DFT results

HSE06 predicts that yttrium tungsten nitride (YWN₃) in Pnma has a computed bandgap of 3.09 eV.
r²SCAN+rVV10 predicts that CaIn2As2Se2S2 in R-3m has an E_form of -0.88 eV per atom.